First-principles data

Si–N bond cleavage in Si(OSiH₃)₂(NH₂)-NHSiH₃ (silicon oxynitride cluster model) by H2O in aqueous solution, pure water, 3 explicit water molecules added, via the associative pathway
functional: ωB97M-V/SMD//B3LYP-D4
remark: this method missed its lab check
electronic energy of the reactant complex relative to the separated reactants: -33.1 kJ/mol
electronic energy of the first transition state relative to the separated reactants (Si-O forms and 3 H transfers): 21.6 kJ/mol
electronic energy of the first intermediate relative to the separated reactants (adduct): -78.5 kJ/mol
electronic energy of the second transition state relative to the separated reactants (2 H transfers): -10.2 kJ/mol
electronic energy of the second intermediate relative to the separated reactants (adduct): -37.8 kJ/mol
electronic energy of the third transition state relative to the separated reactants (Si-N breaks): -33.9 kJ/mol

underdense amorphous InGaZnO₄ of density 5.53 g/cm³, H atom (of a hydroxyl; nearest O at 0.982 and 1.77 Å; its O has In at 2.20 Å (which has 4 O), In at 2.38 Å (6 O), In at 2.50 Å (5 O)) at interstitial H (charge -1; as a hydroxyl; nearest metals Ga at 2.4 Å, In at 2.6 Å, In at 2.8 Å, Ga at 2.8 Å and In at 2.8 Å)
functional: LAK on r2SCAN geometries
remark: such values missed their lab check, which had only other elements; a learned potential made the glass; the structure isn't a minimum in HSE06; metals trap two of the electrons, and in HSE06 such forms are almost never as stable as charge +1; includes a lasting rearrangement of the glass
quadrupole coupling C_Q of ²H: 0.237 MHz
field-gradient asymmetry η: 0.07

distorted form of the adsorbate-free c-TaN(100) surface, surface Ta atom (bonded to 5 N, and to O of the adsorbate; 0.5 Å below the adsorbate-free surface's top heavy atom) beside reacted acetic acid (split into C2H3O (on Ta) and OH (on Ta)), areal coverage of 0.65 per square nanometer
functional: PBEsol ΔSCF on r2SCAN+rVV10 geometries
remark: its lab check passed, but had no case like this; the thin slab distorts; the surface is metastable, as it has a lower form; the slab is probably too thin, so it may be 0.4 eV off; its calibration, in a metal, may not carry over; other products may be lower
core-level Ta 4f7/2 binding energy (from the Fermi level, calibrated to one measured line): 24.17 eV

M-phase (P21/c) Hf₀.₅Zr₀.₅O₂ (100) film with 12 layers of metal ions and vacuum on both sides, Hf/Zr/Hf/Zr plane sequence, bare faces
functional: r2SCAN on r2SCAN+rVV10 geometries
remark: not checked against measurements
surface energy (mean of both faces): 1.83 J/m2
energy relative to the bulk monoclinic (P21/c) phase: 261.8 meV per cation
magnitude of the difference between its faces' vacuum levels: 0.00 eV

isolated neutral Sc–Pd atom pair, lowest state found, E(AB) − E(A) − E(B)
functional: scalar-relativistic LDA
remark: not checked against measurements
interaction energy (1.2 Å apart): 39.24 eV
interaction energy (1.3 Å apart): 22.39 eV
interaction energy (1.4 Å apart): 11.62 eV
interaction energy (1.5 Å apart): 4.910 eV
interaction energy (1.6 Å apart): 0.810 eV
interaction energy (1.8 Å apart): -3.066 eV

gaseous MnH2⁻, anion of: manganese dihydride
functional: ωB97M-V//ωB97X-D3(BJ)
ground-state spin multiplicity: 5

isolated neutral Mo–Sn atom pair, lowest-energy electronic solution found, head-on encounter, energy as E_CM
functional: scalar-relativistic Hartree-Fock
remark: not checked against measurements
distance of closest approach (at 1000 eV): 0.704 Å
distance of closest approach (at 3000 eV): 0.502 Å

bare CaO(100), reaction Ca(acac)2* + 2 H* (on O) → Ca vacancy holding 2 H + Ca(acac)2(g) at a top Ca atom (originally bonded to 5 O), 1.37 nm² cell
functional: HSE06-D3(BJ)//r2SCAN+rVV10
remark: not checked against measurements
desorption energy of the etch product: 4.29 eV